First-principles data

orthorhombic SiP2 (Pbam), sheet, 1 layer; r2SCAN+D3(BJ); electron affinity 4.14 eV
InGaSb2 (P3m1), (11-20) surface, 6.7 Å film; PBE; electron affinity 4.38 eV
4H-SiC (P63mc, no. 186), (10-10) face, H-terminated 10.7 Å slab; PBE; electron affinity 2.43 eV
GeSi2N4 (P21/m, no. 11), (010) face, 4.5 Å slab; LDA; electron affinity 5.56 eV
SnO2 (I-42d, no. 122), (110) face, 10.3 Å slab; PBE+D3(BJ); electron affinity 6.09 eV; vs measured: SnO2 (P42/mnm): electron affinity 4.8 eV
In2SeS (R3m), sheet, 1 layer; PBE (remark: doubtful); electron affinity 4.58 eV
AlAs, film, in (10-10) orientation,, thickness ≈ 14 Å, N substituted for the outermost As; PBEsol; electron affinity 3.92 eV
GeSb2Te4 (R3m, no. 160), nanosheet, 1-layer-thick film; HSE06 (remark: doubtful); electron affinity 4.12 eV
Sb2SeTe2 (C2/m), (010) surface, 8.4 Å film; HSE06; electron affinity 4.16 eV
Li2BaGeS4 (I-42m, no. 121), (100) face, 16.7 Å slab; r2SCAN+D3(BJ); electron affinity 3.83 eV
2H-WTe2 (P63/mmc, no. 194), nanosheet, 3-layer slab; optB88-vdW; electron affinity 3.90 eV
MoWO6 (Pmc21, no. 26), nanosheet, 1-layer-thick film; RPBE (remark: doubtful); electron affinity 7.41 eV
HfZrSe4 (I-4m2), (100) surface, 7.9 Å film; PBEsol; electron affinity 5.06 eV
In2CdSe4 (I-42m, no. 121), (101) face, 10.4 Å slab; PBE; electron affinity 4.47 eV
HfSiO4 (F-43m, no. 216), (110) face, 5.8 Å slab; PBE0@PBE; electron affinity 3.58 eV
LaTi2TaO8 (I-4m2), (100) surface, 3.5 Å film; PW91; electron affinity 4.15 eV
GaIn5TeSe5, nanosheet; PBEsol (remark: doubtful); electron affinity 4.21 eV
w-BN (P63mc, no. 186), (10-10) face, 11.1 Å slab; LDA; electron affinity 3.00 eV; vs measured: BN (cubic, F-43m): electron affinity -0.3 eV
InSc3YN5 (I4mm, no. 107), (110) face, 4.6 Å slab; r²SCAN; electron affinity 2.13 eV
1T-SnSe2 (P-3m1), sheet, 5 layers; PBEsol+D3(BJ); electron affinity 5.38 eV; vs measured: SnSe2 (P-3m1): electron affinity 5.18 eV (n-type)
wurtzite ZnS (P63mc, no. 186), (10-10) face, 6.6 Å slab; LDA; electron affinity 3.98 eV; vs measured: ZnS (phase not stated): electron affinity 3.9 eV (300 K)
LiNaH4N2 (Fdd2, no. 43), (010) face, 10.5 Å slab; PBEsol; electron affinity 1.67 eV
rutile HfO2, (100) face, 12.0 Å slab; LDA; electron affinity 4.06 eV; vs measured: HfO2 (phase not stated): electron affinity 2.7 eV
H3OF (Pnma, no. 62), nanosheet, 1-layer-thick film; PBE+D3(BJ); electron affinity 1.74 eV